{"formula": "β-silicon nitride", "case": "-2% uniaxial strain along [1-100]", "xc": "CHGNet 0.3.0 (machine-learned potential)", "elastic strain energy [meV/atom]": 2.973, "stress along the uniaxial loading direction (positive for tension) [GPa]": -4.392}
{"formula": "Ba2TiNbO6", "sg": "P4/mmm, tetragonal", "case": "+1% uniaxial strain along [100]", "xc": "SevenNet-0 (machine-learned potential)", "elastic strain energy [meV/atom]": 0.895, "stress along the uniaxial loading direction (positive for tension) [GPa]": 2.047}
{"formula": "Mn2CoNi", "sg": "P4/mmm", "case": "+3.6% shear strain between [100] and [001]", "xc": "MACE-MPA-0 (machine-learned potential)", "elastic strain energy [meV/atom]": 6.326, "stress in shear [GPa]": 4.587}
{"formula": "cubic strontium titanate", "sg": "Pm-3m, cubic", "case": "+2.4% uniaxial strain along [111]", "xc": "rigid-ion Morse (force field)", "elastic strain energy [meV/atom]": 6.374, "stress along the uniaxial loading direction (positive for tension) [GPa]": 7.010}
{"formula": "Sc5N4P", "sg": "I4/m, tetragonal", "case": "+2.25% biaxial strain in the (001) plane", "xc": "PET-MAD-S 1.6 (machine-learned potential)", "elastic strain energy [meV/atom]": 14.91, "average in-plane stress (tensile positive) [GPa]": 7.849}
{"formula": "zincblende indium phosphide", "case": "-3% uniaxial strain along [110], other dimensions held", "xc": "Vashishta (force field)", "elastic strain energy [meV/atom]": 8.655, "stress along the uniaxial loading direction (positive for tension) [GPa]": -3.729}
{"formula": "Sn5Si7", "sg": "P3m1, trigonal", "case": "+1.6% biaxial strain in the (10-10) plane", "xc": "GFN1-xTB (tight binding)", "elastic strain energy [meV/atom]": 4.039, "average in-plane stress (tensile positive) [GPa]": 1.531}
{"formula": "wurtzite aluminum nitride", "case": "+1% uniaxial strain along [1-100], other dimensions held", "xc": "MEAM (force field)", "elastic strain energy [meV/atom]": 1.057, "stress along the uniaxial loading direction (positive for tension) [GPa]": 3.210}
{"formula": "ZrNiAl", "sg": "P-62m, hexagonal", "case": "-4.5% biaxial strain in the (0001) plane", "xc": "PET-MAD-S 1.6 (machine-learned potential)", "elastic strain energy [meV/atom]": 4.972, "average in-plane stress (tensile positive) [GPa]": -1.355}
{"formula": "CuAu-ordered Ga2AsP", "sg": "P-4m2", "case": "+3% biaxial strain in the (001) plane", "xc": "SevenNet-l3i5 (machine-learned potential)", "elastic strain energy [meV/atom]": 12.17, "average in-plane stress (tensile positive) [GPa]": 2.919}
{"formula": "Sc3InAlN5", "sg": "R3m, rhombohedral", "case": "+1% biaxial strain in the (0001) plane", "xc": "PET-OMat-S+D3(BJ) (machine-learned potential)", "elastic strain energy [meV/atom]": 3.054, "average in-plane stress (tensile positive) [GPa]": 4.465}
{"formula": "MgCd3Te4", "sg": "Cm, monoclinic", "case": "+1.2% biaxial strain in the (010) plane", "xc": "LDA", "elastic strain energy [meV/atom]": 1.954, "average in-plane stress (tensile positive) [GPa]": 0.780}
{"formula": "Ge3Si3N8", "sg": "C2, monoclinic", "case": "-2.4% biaxial strain in the (010) plane", "xc": "PET-OMat-S (machine-learned potential)", "elastic strain energy [meV/atom]": 11.88, "average in-plane stress (tensile positive) [GPa]": -7.267}
{"formula": "bismuth cobaltite", "sg": "R3c, rhombohedral", "case": "-2% biaxial strain in the (0001) plane", "xc": "LDA", "elastic strain energy [meV/atom]": 9.790, "average in-plane stress (tensile positive) [GPa]": -7.258}
{"formula": "NbW2CN2", "sg": "P-6m2, hexagonal", "case": "-2.4% biaxial strain in the (0001) plane", "xc": "PET-OMAD-S (machine-learned potential)", "elastic strain energy [meV/atom]": 25.73, "average in-plane stress (tensile positive) [GPa]": -17.21}
{"formula": "CoNi2B3", "sg": "Amm2, orthorhombic", "case": "+2% biaxial strain in the (001) plane", "xc": "SevenNet-l3i5 (machine-learned potential)", "elastic strain energy [meV/atom]": 5.792, "average in-plane stress (tensile positive) [GPa]": 5.749}
{"formula": "HfPtSi", "sg": "Pnma", "case": "+3% uniaxial strain along [001], other dimensions held", "xc": "PBEsol", "elastic strain energy [meV/atom]": 15.07, "stress along the uniaxial loading direction (positive for tension) [GPa]": 9.912}
{"formula": "SiGe", "sg": "P3m1, trigonal", "case": "+2% uniaxial strain along [0001]", "xc": "GFN1-xTB (tight binding)", "elastic strain energy [meV/atom]": 3.469, "stress along the uniaxial loading direction (positive for tension) [GPa]": 2.400}
{"formula": "CdZnTe2", "sg": "Pmm2", "case": "+1.5% biaxial strain in the (001) plane, other dimensions held", "xc": "bond-order (force field)", "elastic strain energy [meV/atom]": 4.199, "average in-plane stress (tensile positive) [GPa]": 1.421}
{"formula": "Ta4WMo3N8", "sg": "C2/m, monoclinic", "case": "+2.25% biaxial strain in the (010) plane", "xc": "PET-OMat-S (machine-learned potential)", "elastic strain energy [meV/atom]": 22.05, "average in-plane stress (tensile positive) [GPa]": 14.74}
{"formula": "Pb3S2Se", "sg": "P-3m1, trigonal", "case": "+0.75% uniaxial strain along [0001]", "xc": "PBEsol", "elastic strain energy [meV/atom]": 0.233, "stress along the uniaxial loading direction (positive for tension) [GPa]": 0.390}
{"formula": "ZnCd3Te4", "sg": "P-43m, cubic", "case": "-3.6% uniaxial strain along [110]", "xc": "LDA", "elastic strain energy [meV/atom]": 6.731, "stress along the uniaxial loading direction (positive for tension) [GPa]": -1.821}
{"formula": "GeSi2O6", "sg": "C222, orthorhombic", "case": "-1% uniaxial strain along [001]", "xc": "r2SCAN", "elastic strain energy [meV/atom]": 0.378, "stress along the uniaxial loading direction (positive for tension) [GPa]": -0.804}
{"formula": "CdCu3O4", "sg": "Pm, monoclinic", "case": "+1.2% biaxial strain in the (001) plane", "xc": "r2SCAN", "remark": "doubtful: it includes the strain energy of another functional's geometry", "elastic strain energy [meV/atom]": 0.328}
{"formula": "tungsten disulfide", "case": "2D sheet, +0.75% biaxial strain in its plane", "xc": "r2SCAN", "elastic strain energy [meV/atom]": 1.739, "mean normal membrane stress (tension positive) [N/m]": 1.405}
{"formula": "TaNbAsP", "sg": "Cm", "case": "-2.25% biaxial strain in the (010) plane", "xc": "SevenNet-l3i5 (machine-learned potential)", "elastic strain energy [meV/atom]": 13.89, "average in-plane stress (tensile positive) [GPa]": -5.885}
{"formula": "Ni3Au", "sg": "R-3m, rhombohedral", "case": "+1.5% shear strain between [1-100] and [11-20]", "xc": "EAM (force field)", "elastic strain energy [meV/atom]": 0.397, "stress in shear [GPa]": 0.667}
{"formula": "HfZr2TiO8", "sg": "P2/m, monoclinic", "case": "+1% biaxial strain in the (001) plane", "xc": "PET-OMat-S (machine-learned potential)", "elastic strain energy [meV/atom]": 2.235, "average in-plane stress (tensile positive) [GPa]": 2.885}
{"formula": "Nb4SSe7", "sg": "P3m1", "case": "-1% biaxial strain in the (0001) plane", "xc": "PBE+D3(BJ)", "elastic strain energy [meV/atom]": 3.008, "average in-plane stress (tensile positive) [GPa]": -2.042}
{"formula": "CdCo2O3", "sg": "C2/m", "case": "-1% biaxial strain in the (001) plane", "xc": "PET-OMat-S (machine-learned potential)", "remark": "doubtful", "elastic strain energy [meV/atom]": 1.705, "average in-plane stress (tensile positive) [GPa]": -2.395}
{"formula": "berlinite-type gallium phosphate", "case": "+2% biaxial strain in the (0001) plane", "xc": "PBE", "elastic strain energy [meV/atom]": 1.770, "average in-plane stress (tensile positive) [GPa]": 1.300}
{"formula": "In4S5Se", "sg": "C2, monoclinic", "case": "+2.4% biaxial strain in the (010) plane", "xc": "SevenNet-0+D3(BJ) (machine-learned potential)", "elastic strain energy [meV/atom]": 5.668, "average in-plane stress (tensile positive) [GPa]": 1.595}